Computed values

compound  case  method  remark  nuclear quadrupole coupling constant C_Q of ¹⁷O [MHz]
amorphous In-Ga-Zn-O (In:Ga:Zn = 3:1:1)  O atom (bonded to 2 In and 1 Ga at 1.87 to 2.08 Å), quenched structure 6, no defects  r²SCAN with semicore states  such values missed their lab check; a learned potential made the glass  3.70